First-principles data

PBEsol ΔSCF on HSE06 geometries predicts that an N atom (bonded to 1 Al at 1.89 Å and 3 Ga at 1.95 to 1.96 Å; 3.2 Å from the defect's centre; 1.0 Å into the Al0.25Ga0.75N from the interface at the Ga face (0001) of GaN) at an N vacancy (charge 0; spin moment 1 μB; 1.6 Å into the GaN from the interface at the Ga face (0001) of GaN) in a stack of fully strained Al0.25Ga0.75N on (0001) GaN (remark: atoms' shifts narrowly missed their lab check; one small model of the interface; the alloy is an ordered stand-in; includes this model's interface dipole) has a N 1s initial-state shift with respect to the average binding energy in the interior of the GaN without the defect of -0.13 eV and a screening contribution to the N 1s core-level shift, referenced to the average inside the GaN without the defect of -0.07 eV.